{"compound": "the first transition state in the aqueous cleavage of the Si-O bond of Si(OH)-O at a corner of the cage Si4O6, whose other corners bear H (a cluster model of SiO2) by water (helped by H3PO4)", "system": "3 further explicit waters, etchant at 1 mol/L, associative path; at this point: Si-O forms", "method": "ωB97M-V/SMD//B3LYP-D4", "Si-O Wiberg bond order (bond to the leaving group)": 0.66, "intrinsic atomic orbital charge on the central Si [e]": 1.90, "intrinsic atomic orbital charge on the leaving O [e]": -1.00, "Si-O Wiberg bond order (forming bond)": 0.15}
{"compound": "fourth transition state in the aqueous cleavage of the Si-O bond of Si(OH)3-OGa(OH)2(H2O) (a cluster model of a silicate of Ga) by HF with H3O⁺", "system": "3 further explicit waters, etchant at 1 mol/L, its parts already together, associative path; at this point: H transfer", "method": "ωB97M-V/SMD//B3LYP-D4", "Si-O Wiberg bond order (bond to the leaving group)": 0.57}
{"compound": "first intermediate in the cleavage of the Si–O bond of the SiO2 cluster model Si(OSiH3)F2-OSiH3 by HF2⁻ in water", "system": "no further explicit waters, etchant at 1 mol/L, associative path; at this point: adduct", "method": "ωB97M-V/SMD//B3LYP-D4", "Si-O Wiberg bond order (bond to the leaving group)": 0.70, "intrinsic atomic orbital charge on the central Si [e]": 2.00, "intrinsic atomic orbital charge on the leaving O [e]": -1.02}
{"compound": "first transition state in the aqueous cleavage of the Si-O bond of Si(NH2)(OH)2-OSiH3 (a cluster model of silicon oxynitride) by two HF", "system": "3 further explicit waters, etchant at 1 mol/L, its parts already together, associative path; at this point: Si-F forms and 2 H transfers", "method": "ωB97M-V/SMD//B3LYP-D4", "Si-O Wiberg bond order (bond to the leaving group)": 0.74, "intrinsic atomic orbital charge on the central Si [e]": 1.91, "intrinsic atomic orbital charge on the leaving O [e]": -1.01, "Si-F Wiberg bond order (forming bond)": 0.17}
{"compound": "first intermediate in the aqueous cleavage of the Si-O bond of Si-OH at a corner of the cage Si4O6, whose other corners bear H (a cluster model of SiO2) by water", "system": "3 further explicit waters, in pure water, associative path; at this point: adduct", "method": "ωB97M-V/SMD//B3LYP-D4", "Si-O Wiberg bond order (bond to the leaving group)": 0.77, "intrinsic atomic orbital charge on the central Si [e]": 1.87, "intrinsic atomic orbital charge on the leaving O [e]": -0.89}
{"compound": "intermediate in the aqueous cleavage of the Si-O bond of Si(CH3)3-OH (a cluster model of a low-k organosilicate) by OH⁻", "system": "3 further explicit waters, etchant at 1 mol/L, associative path; at this point: adduct", "method": "ωB97M-V/SMD//B3LYP-D4", "Si-O Wiberg bond order (bond to the leaving group)": 0.40, "intrinsic atomic orbital charge on the central Si [e]": 1.52, "intrinsic atomic orbital charge on the leaving O [e]": -0.86}
{"compound": "second transition state in the aqueous cleavage of the Si-O bond of Si(OH)3-OH by F⁻", "system": "4 further explicit waters, etchant at 1 mol/L, associative path; at this point: Si-O breaks and H transfer", "method": "ωB97M-V/SMD//B3LYP-D4", "Si-O Wiberg bond order (bond to the leaving group)": 0.15, "intrinsic atomic orbital charge on the central Si [e]": 1.95, "intrinsic atomic orbital charge on the leaving O [e]": -0.91}
{"compound": "first transition state in the aqueous cleavage of the Si-O bond of SiF-O at a bridgehead of the cage Si(OSiH2O)3SiH (a cluster model of SiO2) by HF with H3O⁺", "system": "3 further explicit waters, etchant at 1 mol/L, its parts already together, associative path; at this point: Si-F forms and H transfer", "method": "ωB97M-V/SMD//B3LYP-D4", "Si-O Wiberg bond order (bond to the leaving group)": 0.70, "intrinsic atomic orbital charge on the central Si [e]": 1.96, "intrinsic atomic orbital charge on the leaving O [e]": -1.01, "Si-F Wiberg bond order (forming bond)": 0.23}
{"compound": "the first transition state in the aqueous cleavage of the Si-O bond of Si(CH3)F2-OSiH3 (a cluster model of a low-k organosilicate) by F⁻", "system": "3 further explicit waters, etchant at 1 mol/L, associative path; at this point: Si-F forms", "method": "ωB97M-V/SMD//B3LYP-D4", "Si-O Wiberg bond order (bond to the leaving group)": 0.75, "intrinsic atomic orbital charge on the central Si [e]": 1.92, "intrinsic atomic orbital charge on the leaving O [e]": -1.01, "Si-F Wiberg bond order (forming bond)": 0.15}
{"compound": "first transition state in the aqueous cleavage of the Si-O bond of Si(C6H5)(OH)2-OSiH3 (a cluster model of a low-k film or a silane's monolayer) by water (helped by H3PO4)", "system": "3 further explicit waters, etchant at 1 mol/L, associative path; at this point: Si-O forms", "method": "ωB97M-V/SMD//B3LYP-D4", "Si-O Wiberg bond order (bond to the leaving group)": 0.61, "intrinsic atomic orbital charge on the central Si [e]": 1.78, "intrinsic atomic orbital charge on the leaving O [e]": -0.99, "Si-O Wiberg bond order (forming bond)": 0.21}
{"compound": "transition state in the aqueous cleavage of the Si-O bond of Si(CH3)2(OH)-OH (a cluster model of a low-k organosilicate) by water (helped by H3PO4)", "system": "3 further explicit waters, etchant at 1 mol/L, direct path with no adduct; at this point: Si-O forms, Si-O breaks and H transfer", "method": "ωB97M-V/SMD//B3LYP-D4", "Si-O Wiberg bond order (bond to the leaving group)": 0.43, "intrinsic atomic orbital charge on the central Si [e]": 1.67, "intrinsic atomic orbital charge on the leaving O [e]": -0.71, "Si-O Wiberg bond order (forming bond)": 0.18}
{"compound": "second transition state in the aqueous cleavage of the Si-O bond of Si(OSiH3)(OH)2-OH (a cluster model of SiO2) by HO2⁻ (keeping its O-O bond)", "system": "3 further explicit waters, etchant at 1 mol/L, associative path; at this point: Si-O breaks and H transfer", "method": "ωB97M-V/SMD//B3LYP-D4", "Si-O Wiberg bond order (bond to the leaving group)": 0.27, "intrinsic atomic orbital charge on the central Si [e]": 1.86, "intrinsic atomic orbital charge on the leaving O [e]": -0.80}
{"compound": "first transition state in the aqueous cleavage of the Si-O bond of Si(OH)3-OH by water (helped by H2PO4⁻)", "system": "3 further explicit waters, etchant at 1 mol/L, associative path; at this point: Si-O forms and H transfer", "method": "ωB97M-V/SMD//B3LYP-D4", "Si-O Wiberg bond order (bond to the leaving group)": 0.71, "intrinsic atomic orbital charge on the central Si [e]": 1.87, "intrinsic atomic orbital charge on the leaving O [e]": -0.92, "Si-O Wiberg bond order (forming bond)": 0.46}
{"compound": "fourth transition state in the aqueous cleavage of the Si-O bond of Si(OH)F2-OH by water (helped by H3PO4)", "system": "3 further explicit waters, etchant at 1 mol/L, associative path; at this point: Si-O breaks", "method": "ωB97M-V/SMD//B3LYP-D4", "Si-O Wiberg bond order (bond to the leaving group)": 0.08, "intrinsic atomic orbital charge on the central Si [e]": 2.05, "intrinsic atomic orbital charge on the leaving O [e]": -0.79}
{"compound": "second intermediate species formed as H3PO4 splits the silicon–oxygen bond of Si(OH)F2-OSiH3 (a cluster mimicking SiO2) in aqueous solution", "system": "2 further explicit waters, etchant at 1 mol/L, associative path; at this point: adduct", "method": "ωB97M-V/SMD//B3LYP-D4", "Si-O Wiberg bond order (bond to the leaving group)": 0.41, "intrinsic atomic orbital charge on the central Si [e]": 1.99, "intrinsic atomic orbital charge on the leaving O [e]": -0.86}
{"compound": "the third transition state in the aqueous cleavage of the Si-O bond of Si(OH)2F-OSi(OH)3 (a cluster model of SiO2) by water", "system": "6 further explicit waters, in pure water, associative path; at this point: H transfer", "method": "ωB97M-V/SMD//B3LYP-D4", "Si-O Wiberg bond order (bond to the leaving group)": 0.41, "intrinsic atomic orbital charge on the central Si [e]": 1.92, "intrinsic atomic orbital charge on the leaving O [e]": -0.92}